## hafnium tantalum silicide (HfTaSi), (100)-oriented film, film thickness ~11 Å, plane indexed on the ordered lattice, Nb replacing the outermost Ta atoms
DFT-r2SCAN results
calculated bandgap energy: 0.00 eV

## tetragonal intermetallic TiAu12Ag3 (space group P4/mmm), neutral titanium-on-silver antisite (Ti_Ag) (site 1 of 2), 32 atoms per supercell, pure elements as reference
DFT-r2SCAN results
formation enthalpy: -0.54 eV